DFT results

Calculations on a bcc Mo bicrystal with Al at its Σ3 (110) twist boundary (areal solute density 1/0.84 nm⁻²) with DFT-PBEsol (remark: only its sign in r2SCAN was checked against measurements) yield a Rice-Wang change in the work of separation per solute atom (negative if embrittling) (solute at its most stable site on either fracture surface) of -0.84 eV.